Simulation summary

formula & space group & method & result \\
\hline
C7H8O3S & P212121 & r2SCAN+rVV10 & hole mass along the a-axis 2.2 m_0; hole effective mass along b 11 m_0; hole effective mass along the c axis 40 m_0 \\
Mg$_3$Si$_2$As$_4$ & C2/c & r²SCAN & hole effective mass at 12° from the c axis 0.32 m_0; hole effective mass along b 0.74 m_0; hole effective mass at 12° from the normal to the bc plane 3.2 m_0 \\
MgRhAsO$_6$ & P$\bar{3}$1c & r²SCAN & valence-band hole effective mass within the ab plane 0.90 m_0; hole effective mass along the c axis 26 m_0 \\
CsRbNbCl$_6$ & P$\bar{3}$1c & r2SCAN+rVV10 & valence-band hole effective mass within the ab plane 9.3 m_0; hole effective mass along the c axis 5.4 m_0 \\